[r²SCAN+U] Cu1 Ni9 O10 (P-1, no. 2): bulk modulus K = 209 GPa
[DFT-r2SCAN] Au1 Pd4 Y5 (P4/mmm, no. 123): number of 4d electrons per yttrium atom in filled states = 2.0, DOS-weighted average of E − EF over occupied Y 4d states = -2.43 eV, number of 4d electrons per palladium atom in filled states = 9.3, DOS-weighted average of E − EF over occupied Pd 4d states = -3.39 eV, number of 5d electrons per gold atom in filled states = 9.6, DOS-weighted average of E − EF over occupied Au 5d states = -5.26 eV
[DFT-r2SCAN] Ag8Au2Ga (C2/m): interband contribution to ε2 at 0.5 eV = 113, interband contribution to ε2 at 0.75 eV = 56, interband contribution to ε2 at 1 eV = 28, interband contribution to ε2 at 1.25 eV = 14, interband contribution to ε2 at 1.5 eV = 8.1, interband contribution to ε2 at 2 eV = 4.0
[DFT-r2SCAN] Al1 Au3 Ba1 (Immm, no. 71): density of states at the Fermi energy = 0.37 per eV per atom
[DFT-HSE06] F3 Ni1 O1 (P-1, no. 2): largest sphere-integrated Ni moment magnitude = 1.68 μB, largest sphere-integrated O moment magnitude = 0.42 μB, largest sphere-integrated F moment magnitude = 0.22 μB
[DFT-r2SCAN] Au7 Ca3 Si2 (P2/m, no. 10): atomic volume = 21.2 A^3/atom
[DFT-r2SCAN] PdCuGa2 (P4/mmm): atomic volume = 13.9 A^3/atom
[DFT-r2SCAN] Pd7 V1 (I4/mmm, no. 139): average atomic basin volume of vanadium from Bader analysis = 9.8 Å3, average atomic basin volume of palladium from Bader analysis = 15.4 Å3